Ga5InSb6 (space group P1), neutral gallium on the antimony site (site 3 of 6), 24-atom cell, from the pure elements by HSE (remark: doubtful: it includes the strain energy of another functional's geometry) => formation enthalpy 1.34 eV